First-principles data

crystal & space group & functional & mean atomic volume [Å^3/atom] \\
\hline
AlCrTa$_{2}$O$_{8}$ & Imm2, no. 44 & DFT-HSE06 & 10.6 \\
Li$_{7}$VAs$_{4}$ & C2/c, no. 15 & r2SCAN+rVV10 & 17.6 \\